DFT results

AlHI2 adsorbed on Al/Co-terminated CoAl(110) / optB88-vdW//rev-vdW-DF2 (remark: the same calculation in rev-vdW-DF2 missed its lab check; an adsorbate has partly split; some starts fell apart, so it may be short-lived) / chemisorption or physisorption energy (negative if bound) -3.26 eV / reaction energy of formation from solid aluminum, gaseous HI and gaseous H₂ -4.90 eV